Li4SbS2Br3 (P21/m), compare: mixture by DFT-PBE -> E_g (PBE) 1.98 eV
tetragonal IrLaSi3 (I4mm), compare: mixture by DFT-PBE -> E_g (PBE) 0.00 eV; vs measured: band gap = 0 eV (a metal, no gap)
trigonal AlKO8Si3 (P3), compare: structure by DFT-PBE -> E_g (PBE) 4.79 eV
monoclinic F4MnNa (C2/m), compare: structure by DFT-PBE -> E_g (PBE) 1.65 eV